Simulation summary

rhombohedral NaSrSeCl (#160) was studied in WC, where its electron effective mass m* equals 0.31 m_e.